Compound, Space group, Case, Functional, Result
Cu2ThO4 (copper thorium oxide), I41/a, -, r2SCAN+U, density 8.42 g/cm³; energy above competing phases 71 meV/atom
Ta2N3 (tantalum nitride), P-4m2, -, r2SCAN, density 13.14 g/cm³; cohesive energy 7.30 eV/atom; states at Fermi level 0.198 per eV per atom
Sr2AuBi, Fm-3m, -, r2SCAN+rVV10, density 7.80 g/cm³; energy above competing phases 39 meV/atom; cohesive energy 3.53 eV/atom
Pr3Pt3Bi4 intermetallic, I-43d, nonmagnetic calculation, r2SCAN, density 11.67 g/cm³; states at Fermi level 0.677 per eV per atom
Z-phase CrTaN, P4/nmm, -, r2SCAN, density 12.31 g/cm³; cohesive energy 6.23 eV/atom; states at Fermi level 0.319 per eV per atom
TiNbSn2, P2/m, -, r2SCAN, density 7.83 g/cm³; energy above competing phases 74 meV/atom; cohesive energy 4.60 eV/atom; states at Fermi level 0.64 per eV per atom
Zr3Rh2In3 intermetallic, P-62m, -, r2SCAN, density 8.54 g/cm³; energy above competing phases -27 meV/atom; cohesive energy 5.09 eV/atom; states at Fermi level 0.37 per eV per atom
TaCo2As3 (tantalum cobalt arsenide), Pnma, -, r2SCAN+rVV10, density 9.91 g/cm³; energy above competing phases 189 meV/atom; cohesive energy 4.79 eV/atom; states at Fermi level 0.50 per eV per atom
Mg2MoSe3 (magnesium molybdenum selenide), P1, -, r2SCAN+rVV10, density 5.20 g/cm³; energy above competing phases 26 meV/atom
Pt3Ge5, Pnma, -, r2SCAN, density 10.99 g/cm³; energy above competing phases 19 meV/atom; cohesive energy 4.92 eV/atom; states at Fermi level 0.38 per eV per atom
In2Ti4N5, R-3m, -, r2SCAN, density 6.06 g/cm³; cohesive energy 5.72 eV/atom; states at Fermi level 0.286 per eV per atom
CuHg3AlO5, P1, -, r2SCAN+rVV10, density 8.88 g/cm³; energy above competing phases 29 meV/atom; cohesive energy 3.63 eV/atom